BeAg2SnTe4 (space group I-42m) / PET-OMat-S (machine-learned potential) / bulk modulus 41 GPa
TaRh (space group Pnma) / DFT-PBEsol / bulk modulus 242 GPa
SrCaHf2O6 (space group Imm2) / MACE-MPA-0 (machine-learned potential) / bulk modulus 160 GPa
MgTi2Rh3 (space group P4/mmm) / DFT-PBEsol / bulk modulus 164 GPa
Ca4SbTe2Cl (space group I4/mmm) / PET-MAD-S 1.6 (machine-learned potential) / bulk modulus 35 GPa
PbHfSe3 (space group P-1) / PET-MAD-S 1.6 (machine-learned potential) / bulk modulus 24 GPa
BeCdGe2P4 (space group I-4) / DFT-PBEsol / bulk modulus 81 GPa
Pt4S7Te (space group R3m) / PET-MAD-S 1.6 (machine-learned potential) / bulk modulus 50 GPa
Ni2CuAl3 (space group Cmmm) / DFT-PBEsol / bulk modulus 160 GPa
CuInAl2Ga2O8 (space group Imm2) / MACE-MPA-0 (machine-learned potential) / bulk modulus 162 GPa
CsGaSe2 (space group C2/c) / PET-OMAD-S (machine-learned potential) / bulk modulus 13 GPa
PdAuIn2 (space group Fm-3m) / BEEF-vdW / bulk modulus 77 GPa
CuInAl3GaO8 (space group R3m) / MACE-MPA-0 (machine-learned potential) / bulk modulus 171 GPa
Mg2CdZnTe4 (space group P-4m2) / DFT-PBEsol / bulk modulus 40 GPa
half-Heusler VCoSn / DFT-PBEsol / bulk modulus 166 GPa
P2Te2SeS (space group P-1) / DFT-r2SCAN / bulk modulus 10 GPa
Zn5Pb (space group R32) / DFT-r2SCAN / bulk modulus 58 GPa
Sc3HfGa2C2 (space group P3m1) / DFT-PBEsol / bulk modulus 106 GPa
TaNbCo4Al6 (space group I4/mmm) / DFT-PBEsol / bulk modulus 179 GPa
Li2AgAsS4 (space group I-42m) / DFT-PBEsol / bulk modulus 41 GPa
NiCuAl (space group Cmcm) / DFT-PBEsol / bulk modulus 169 GPa
YRh4P3 (space group P4/mmm) / DFT-PBEsol / bulk modulus 204 GPa
InAlB2N4 (space group Pmm2) / DFT-PBEsol / bulk modulus 240 GPa
MgZn3Se2Te2 (space group P3m1) / vdW-DF2 / bulk modulus 38 GPa